compound; symmetry; case; theory; remark; result
B31 NiSi; -; (001) slab, film 14.0 angstroms in thickness; r2SCAN; -; density of states N(E) averaged over approximately EF ± 0.2 eV 0.413 states/eV per atom
L10 PdPt; -; (110) slab, film 17.5 angstroms in thickness; LDA (VWN); -; density of states N(E) averaged over approximately EF ± 0.2 eV 1.897 states/eV per atom
TiMoN2; P-3m1; (10-10) surface, 12.2 Å film; LDA; -; density of states N(E) averaged over approximately EF ± 0.2 eV 0.430 states/eV per atom
Sb2Te3; Immm; (100) surface, 8.6 Å film; LDA; -; density of states N(E) averaged over approximately EF ± 0.2 eV 0.492 states/eV per atom
Pd1 Pt1 S1 Te1; R3m, No. 160; 2D form, 3 ML; MS2; -; density of states N(E) averaged over approximately EF ± 0.2 eV 0.529 states/eV per atom
LiNiO2 (lithium nickel oxide); I41/amd, No. 141; -; PBE; -; density of states N(E) averaged over approximately EF ± 0.2 eV 0.317 states/eV per atom
AlCu intermetallic; P4/mmm, No. 123; -; LDA; -; "density of states N(E) averaged over approximately EF ± 0.2 eV 0.324 states/eV per atom; Fermi velocity averaged over the Fermi surface 9.756 10⁵ m/s"
B20 PtAl; -; -; PBEsol; doubtful; density of states N(E) averaged over approximately EF ± 0.2 eV 0.182 states/eV per atom
S-phase MgCuAl2; -; (001) slab, film 14.2 angstroms in thickness; PBE+D3(BJ); -; density of states N(E) averaged over approximately EF ± 0.2 eV 0.373 states/eV per atom
AlSb; R-3m; sheet, 1 layer; LDA; -; density of states N(E) averaged over approximately EF ± 0.2 eV 0.457 states/eV per atom
ZrTaMo; Cmmm; (010) surface, 13.9 Å film; RPBE; -; density of states N(E) averaged over approximately EF ± 0.2 eV 1.310 states/eV per atom
TiWGe (titanium tungsten germanide); P-62m, No. 189; (10-10) slab, film 12.1 angstroms in thickness; PBEsol; -; density of states N(E) averaged over approximately EF ± 0.2 eV 0.780 states/eV per atom
NiFe intermetallic; C2/m, No. 12; (001) slab, film 8.5 angstroms in thickness; r2SCAN; -; "density of states N(E) averaged over approximately EF ± 0.2 eV 0.669 states/eV per atom; spin polarization P close to the Fermi level -58.31 %; maximum site-projected spin moment 3.098 μB"
ordered W0.5Mo0.5; Cmmm, No. 65; (010) slab, film 6.7 angstroms in thickness; PBEsol; -; density of states N(E) averaged over approximately EF ± 0.2 eV 0.901 states/eV per atom
TiWC2 (titanium tungsten carbide); R-3m, No. 166; (11-20) slab, film 9.1 angstroms in thickness; revPBE; -; density of states N(E) averaged over approximately EF ± 0.2 eV 0.361 states/eV per atom
W3Mo2; C2/m; (100) surface, 19.5 Å film; PBEsol; -; density of states N(E) averaged over approximately EF ± 0.2 eV 0.651 states/eV per atom
NiAg3; Pm-3m; (111) surface, 9.2 Å film; PBE; doubtful; density of states N(E) averaged over approximately EF ± 0.2 eV 0.643 states/eV per atom
zinc-blende TaC; -; (110) slab, film 3.4 angstroms in thickness; r2SCAN; -; density of states N(E) averaged over approximately EF ± 0.2 eV 1.019 states/eV per atom
TiSnSe4; C2/m; sheet, 2 layers; LDA; -; density of states N(E) averaged over approximately EF ± 0.2 eV 0.221 states/eV per atom
PbGe; R-3m; -; LDA; -; "density of states N(E) averaged over approximately EF ± 0.2 eV 0.434 states/eV per atom; Fermi velocity averaged over the Fermi surface 10.45 10⁵ m/s"
Mn2ZnAl intermetallic; P4/mmm, No. 123; (110) slab, film 3.8 angstroms in thickness; PBE; -; "density of states N(E) averaged over approximately EF ± 0.2 eV 0.965 states/eV per atom; spin polarization P close to the Fermi level -51.74 %; maximum site-projected spin moment 3.382 μB"
MgPt2Al; P21; -; r2SCAN; -; density of states N(E) averaged over approximately EF ± 0.2 eV 0.385 states/eV per atom
hcp Cu; -; (0001) slab, film 4.2 angstroms in thickness; PBE; doubtful; density of states N(E) averaged over approximately EF ± 0.2 eV 0.355 states/eV per atom
ordered Hf0.5Ti0.5Si; P21/m, No. 11; (010) slab, film 9.3 angstroms in thickness; LDA; -; density of states N(E) averaged over approximately EF ± 0.2 eV 0.500 states/eV per atom
Ni3Te2 (nickel telluride); P21/m, No. 11; (010) slab, film 11.5 angstroms in thickness; WC; -; density of states N(E) averaged over approximately EF ± 0.2 eV 0.970 states/eV per atom
HfNbN2; P-3m1; (11-20) surface, 7.5 Å film; r2SCAN; -; density of states N(E) averaged over approximately EF ± 0.2 eV 0.601 states/eV per atom
Pd; Fm-3m; (110) surface, 9.6 Å film; r2SCAN; doubtful: the average over energy may be far from the value at the Fermi level itself, and can even change the other way; density of states N(E) averaged over approximately EF ± 0.2 eV 2.105 states/eV per atom
ordered W0.5Mo0.5Si2; Cmmm, No. 65; (010) slab, film 11.8 angstroms in thickness; LDA; -; density of states N(E) averaged over approximately EF ± 0.2 eV 0.431 states/eV per atom
HfMoN2 (hafnium molybdenum nitride); P-6m2, No. 187; (11-20) slab, film 5.9 angstroms in thickness; r2SCAN; -; density of states N(E) averaged over approximately EF ± 0.2 eV 0.628 states/eV per atom
Co3NiSi2; P21/m; (010) surface, 7.3 Å film; LDA; -; density of states N(E) averaged over approximately EF ± 0.2 eV 1.261 states/eV per atom
ZrTaN2 (zirconium tantalum nitride); P-3m1, No. 164; -; PBEsol; -; "density of states N(E) averaged over approximately EF ± 0.2 eV 0.405 states/eV per atom; Fermi velocity averaged over the Fermi surface 4.954 10⁵ m/s"
C1 N1 Nb2; Imm2, No. 44; (100) slab, film 4.5 angstroms in thickness; r2SCAN; -; density of states N(E) averaged over approximately EF ± 0.2 eV 0.684 states/eV per atom